r2SCAN+rVV10 run on Cl2 Cs1 Li1 in P4/nmm finished: pressure coefficient of the mean refractive index = 20.94 10⁻³ per GPa, maximum stress-optic coefficient = 18.5 per TPa, max. AOFM for longitudinal acoustic waves = 14.34 10⁻¹⁵ s³/kg, largest Brillouin scattering figure of merit n⁷p²/ρv = 201.7 10⁻⁹ m² s/kg